Calculated properties

Within SevenNet-0 (machine-learned potential), Al1 Co2 Ta1 (#123) is found to have a bulk modulus K of 186 GPa. diamond-cubic Ge (Fd-3m) was studied in GGA-PBEsol, where its bulk modulus K equals 68 GPa. As measured, it has a bulk modulus of 75 GPa (diamond, single crystal, adiabatic). Within DFT-LDA, ordered Nb0.5Ta0.5 (#221) is found to have a bulk modulus K of 204 GPa. Within GGA-PBEsol, rubidium indium diselenide (RbInSe2) (#166) is found to have a bulk modulus K of 39 GPa. cubic cesium silver bismuth bromide was studied in PET-OMAD-S (machine-learned potential), where its bulk modulus K equals 25 GPa. Experimentally, Cs2AgBiBr6 (Fm-3m) has a bulk modulus of 27.3 GPa. Within GGA-PBEsol, C1 Mo1 W1 (#156) is found to have a bulk modulus K of 314 GPa. ordered Mg0.5Zn0.5Se (#166) was studied in GGA-PBEsol, where its bulk modulus K equals 73 GPa. Within DFT-LDA, Ba2TeSe (P4/mmm) is found to have a bulk modulus K of 39 GPa. Within DFT-LDA, Mo1 W2 (#139) is found to have a bulk modulus K of 321 GPa. Within GGA-PBEsol, Ca1 Ir1 Si3 (#107) is found to have a bulk modulus K of 120 GPa. Within GGA-PBEsol, ordered BaSe0.25S0.75 (#221) is found to have a bulk modulus K of 45 GPa. Within DFT-LDA, B1 In1 N2 (#115) is found to have a bulk modulus K of 233 GPa.